Computed values

HSE06+D3(BJ) gives monoclinic ordered In0.5Ga0.5S0.25Se0.75 (No. 6) (-2% biaxial strain parallel to (001)) (remark: without LO-TO splitting) a highest Γ-point phonon frequency of 326 cm⁻¹.
PBEsol predicts that tetragonal TaRuAl (No. 107) (in the unit cell of MoRuAl) has a phonon-induced electrical resistivity parallel to the basal plane at 300 K of 51.14 μΩ cm, a phonon resistivity ρph parallel to c at T = 300 K of 52.07 μΩ cm, a dimensionless electron–phonon coupling λel-ph of 0.722 and an electron MFP at 300 K of 3.048 nm.
LDA gives rhombohedral Mg2Pb3S5 (No. 166) (+1% [1-100] uniaxial strain) a volume per atom of 22 Å³/atom.
r2SCAN predicts that tetragonal Sc2InN3 (No. 139) (P = 10 GPa) has a volume per atom of 11 Å³/atom.
r2SCAN gives tetragonal MnNiCu2 (No. 139) a lowest optical-branch frequency at the BZ center (negative for an imaginary mode) of 178.2 cm⁻¹.
HSE06 predicts that hexagonal RbZnSb (No. 187) (remark: doubtful: it includes the strain energy of another functional's geometry) has a formation energy from the elements of -0.5 eV per atom.
rev-vdW-DF2 gives tetragonal WPtHg (No. 129) a theoretical Eg of 0.0 eV.
r2SCAN-L gives trigonal ordered Sn0.25Ge0.75 (No. 156) (-3% axial strain along [11-20] at fixed cross-section) a D(E) averaged from about 0.2 eV below to about 0.2 eV above EF of 0.064 states/eV per atom, an E_strain of 10.51 meV per atom and a σ (uniaxial, tension positive) of -3.865 GPa.
HSE06 predicts that cubic spinel germanium(IV) nitride has a theoretical direct band gap of 3.517 eV.
vdW-DF-cx predicts that rhombohedral Ba2CuO2F (No. 166) (-1% biaxial strain parallel to (0001)) has an E_strain of 0.882 meV per atom and an avg. in-plane stress (+ = tension) of -0.691 GPa.
LDA predicts that ZnAl2B6 (P6/mmm) has a D(E) averaged from about 0.2 eV below to about 0.2 eV above EF of 0.104 states/eV per atom.
LDA gives cubic ordered In0.875Al0.125P (No. 216) a theoretical Eg of 0.9 eV.
HISS predicts that tetragonal FePt2Zn (No. 123) has a theoretical Eg of 0.0 eV.
r2SCAN+rVV10 gives tetragonal LaPdMnGe2 (No. 119) (-1% biaxial strain parallel to (110)) a theoretical Eg of 0.0 eV.
r2SCAN gives triclinic WMo2 (No. 2) (+3% biaxial strain parallel to (010)) a cell parameter a of 2.823 angstrom, a b-axis lattice constant of 5.133 angstrom, a lattice parameter c of 7.076 angstrom, a calculated density of 12.77 g/cm^3, a mean nearest-neighbour distance of 2.683 angstrom and a distance from molybdenum to the closest atom in its first coordination shell of 2.681 angstrom.
AM05 gives orthorhombic Mn3FeAl6 (No. 38) (remark: doubtful: it includes the strain energy of another functional's geometry) a mixing enthalpy with respect to I4/mmm Fe2Al3 and I4/mmm Mn2Al3 of 6.789 meV per atom.
PBEsol predicts that rhombohedral lutetium orthoaluminate (No. 161) (remark: without LO-TO splitting) has a highest Γ-point phonon frequency of 738 cm⁻¹.
HSE06 predicts that rhombohedral ThOsH6 (No. 166) has a theoretical direct band gap of 3.689 eV, a direction-averaged hole mass mh (harmonic mean) of 2.442 m₀, a Hill shear modulus of 65.75 GPa, an E_VRH of 164.8 GPa, an elastic constant C11 of 236.5 GPa and an elastic constant C12 of 65.25 GPa.
BEEF-vdW gives tetragonal Nb2MoRu4Ag (No. 123) a volume per atom of 16 Å³/atom.
r2SCAN predicts that orthorhombic AuCuS (No. 63) has a calculated density of 8.727 g/cm^3, a mean nearest-neighbour distance of 2.309 angstrom, a cell parameter a of 3.929 angstrom, a b-axis lattice constant of 7.004 angstrom, a lattice parameter c of 8.092 angstrom and an avg. NN distance at the Au site (2 neighbors) of 2.351 angstrom.
HSE06 predicts that orthorhombic KNa2H3 (No. 71) has a theoretical direct band gap of 4.069 eV.
MACE-MPA-0 (machine-learned potential) predicts that trigonal Hg5MgS4Te2 (No. 156) has a formation energy from the elements of -0.3 eV per atom.
WC gives cubic CoV (No. 221) a D(E) averaged from about 0.2 eV below to about 0.2 eV above EF of 1.043 states/eV per atom, an average band velocity magnitude at EF of 2.586 10⁵ m/s, a spin polarization around the Fermi energy of 71.46 % and a maximum site-projected spin moment of 1.230 Bohr magnetons.
PBEsol gives wurtzite-stannite Cu2CdSiSe4 (+3% axial strain along [010] at fixed cross-section) an E_strain of 5.948 meV per atom and a σ (uniaxial, tension positive) of 2.845 GPa.
optB88-vdW gives rhombohedral ordered Cd0.4Hg0.6Te (No. 160) (-1% biaxial strain parallel to (0001)) an E_strain of 1.265 meV per atom and an avg. in-plane stress (+ = tension) of -0.607 GPa.
r2SCAN+D3(BJ) gives orthorhombic InGaTe3 (No. 36) (+1.5% [100] uniaxial strain) an E_strain of 1.309 meV per atom and a σ (uniaxial, tension positive) of 0.858 GPa.
r2SCAN predicts that tetragonal platinum monosulfide (No. 131) has a bulk modulus of 145 GPa.
r2SCAN gives tetragonal SrCa2NAs (No. 123) a formation energy from the elements of -1.2 eV per atom.
MEAM (force field) gives orthorhombic MoPt2 (No. 71) (+0.8% biaxial strain parallel to (100)) (remark: without LO-TO splitting) a highest Γ-point phonon frequency of 193 cm⁻¹.
PBEsol gives tetragonal BaSrZnN2 (No. 107) a volume per atom of 20 Å³/atom.
r2SCAN predicts that monoclinic Rb2GaScO4 (No. 10) (in the unit cell of K2GaScO4) has a lowest optical-branch frequency at the BZ center (negative for an imaginary mode) of 107.0 cm⁻¹, a mean clamped-ion dielectric constant of 3.809 and an isotropically averaged refractive index n(λ → ∞) of 1.952.
PBEsol predicts that tetragonal WAl (No. 123) has a D(E) averaged from about 0.2 eV below to about 0.2 eV above EF of 0.551 states/eV per atom and an average band velocity magnitude at EF of 7.677 10⁵ m/s.